formula; symmetry; case; theory; remark; result
Ca6Pd2Ge; P31m, no. 157; Ag_Pd defect, 1 in 6; HSEsol; -; density of electronic states g(E) within roughly 0.4 eV on either side of the Fermi level 0.461 states/eV per atom
Ta2Si; I4/mcm; Ga substituting for Ta, 1 in 16; optB88-vdW; -; density of electronic states g(E) within roughly 0.4 eV on either side of the Fermi level 0.565 states/eV per atom
Nb2Ni3Si; R-3m, no. 166; Ni_Nb^0 defect, 24-atom cell; MS-B86bl; -; density of electronic states g(E) within roughly 0.4 eV on either side of the Fermi level 0.971 states/eV per atom
antiperovskite Yb3SnO; Pm-3m; -; GGA-PBEsol; -; density of electronic states g(E) within roughly 0.4 eV on either side of the Fermi level 8.271 states/eV per atom
VCuZn6; P4/mmm, no. 123; -; GGA-PBEsol; -; density of electronic states g(E) within roughly 0.4 eV on either side of the Fermi level 0.465 states/eV per atom
Y4ZrN5; I4/m, no. 87; -; r2SCAN meta-GGA; -; density of electronic states g(E) within roughly 0.4 eV on either side of the Fermi level 0.144 states/eV per atom
TaWIr6; P-6m2, no. 187; -; DFT-LDA; -; density of electronic states g(E) within roughly 0.4 eV on either side of the Fermi level 0.458 states/eV per atom
Zr3IrN; Cmcm, no. 63; V_N^0 defect, 30-atom cell; r2SCAN meta-GGA; -; density of electronic states g(E) within roughly 0.4 eV on either side of the Fermi level 0.620 states/eV per atom
Sc15BiTe4Se4; P1, no. 1; -; DFT-LDA; -; density of electronic states g(E) within roughly 0.4 eV on either side of the Fermi level 0.969 states/eV per atom
HfPdNiAl; P-6m2; -; optB88-vdW; -; density of electronic states g(E) within roughly 0.4 eV on either side of the Fermi level 0.568 states/eV per atom
Sc2NbB6; P6/mmm, no. 191; C_B defect, 8.33% C; WC; doubtful: the average over energy may be far from the value at the Fermi level itself, and can even change the other way; density of electronic states g(E) within roughly 0.4 eV on either side of the Fermi level 0.123 states/eV per atom
Ta2W3C5; Amm2, no. 38; V_C^0 defect (site 3 of 3), 30-atom cell; DFT-LDA; -; density of electronic states g(E) within roughly 0.4 eV on either side of the Fermi level 0.440 states/eV per atom
MgCu4In; F-43m, no. 216; Ag_Cu defect, 1 in 16; GGA-PBEsol; -; density of electronic states g(E) within roughly 0.4 eV on either side of the Fermi level 0.394 states/eV per atom
Ta3MnGa2C2; P3m1, no. 156; Mo_Ta defect (site 2 of 3), 1 in 12; GGA-PBEsol; -; "density of electronic states g(E) within roughly 0.4 eV on either side of the Fermi level 0.477 states/eV per atom; spin polarization near E_F -3.84 %; maximum local spin moment 1.122 Bohr magnetons"
Mg12RhIn3; P4/mmm, no. 123; H_i^0 defect, 32-atom cell; GGA-PBEsol; -; density of electronic states g(E) within roughly 0.4 eV on either side of the Fermi level 0.417 states/eV per atom
HfZr2TiTe8; P2/m, no. 10; -; vdW-DF-C09; -; density of electronic states g(E) within roughly 0.4 eV on either side of the Fermi level 0.382 states/eV per atom
Fe11Si5; Pm-3m, no. 221; Sn_Fe defect (next to 8 Fe), 9.09% Sn; BEEF-vdW; -; "density of electronic states g(E) within roughly 0.4 eV on either side of the Fermi level 0.664 states/eV per atom; spin polarization near E_F 32.75 %; total spin moment per cell 8.314 Bohr magnetons; maximum local spin moment 2.718 Bohr magnetons"
TiWMoAl; F-43m, no. 216; V_W^0 defect, 32-atom cell; SCAN; -; density of electronic states g(E) within roughly 0.4 eV on either side of the Fermi level 0.747 states/eV per atom
Nb2W5C2N5; P-6m2; P substituting for N (site 3 of 3), 6.67% P; mBEEF; -; density of electronic states g(E) within roughly 0.4 eV on either side of the Fermi level 0.326 states/eV per atom
Ta2NbW3C6; Cm; neutral W vacancy (site 2 of 3), 24-atom cell; r2SCAN meta-GGA; -; density of electronic states g(E) within roughly 0.4 eV on either side of the Fermi level 0.373 states/eV per atom
Ti3Nb2W2N7; P3m1, no. 156; Hf_W defect (site 2 of 2), 12.5% Hf; r2SCAN meta-GGA; -; density of electronic states g(E) within roughly 0.4 eV on either side of the Fermi level 0.386 states/eV per atom
Y3Ag2Si4; C2/m; neutral Si interstitial, 27-atom cell; r2SCAN meta-GGA; -; density of electronic states g(E) within roughly 0.4 eV on either side of the Fermi level 0.307 states/eV per atom
Ta2RhNi8; P-1, no. 2; -; GAM; doubtful: the average over energy may be far from the value at the Fermi level itself, and can even change the other way; density of electronic states g(E) within roughly 0.4 eV on either side of the Fermi level 1.031 states/eV per atom
rock salt InP; Fm-3m, no. 225; Al_In defect, 1 in 16; r2SCAN+D4; -; density of electronic states g(E) within roughly 0.4 eV on either side of the Fermi level 0.448 states/eV per atom